First-principles data

Formula & System & Functional & ¹⁴N Fermi contact hyperfine constant [MHz] & Dipolar hyperfine coupling T of ¹⁴N (A∥ = A_iso + 2T) [MHz] & Quadrupolar coupling constant CQ for nitrogen-14 [MHz] & Quadrupolar asymmetry parameter ηQ & Voronoi spin population of the atom [electrons] & l = 0 projected spin population in the atom's PAW sphere [electrons] \\
\hline
AlN & potassium on the aluminum site (K_Al), charge -1, spin 1/2, about Cs symmetry, nucleus: N with 4 Al at 1.86 to 1.90 Å, 2.73 Å from the atom with the most spin, mean of 2 alike & DFT-HSE06 & 4.67 & 2.64 & -0.24 & 0.34 & 0.044 & 0.002 \\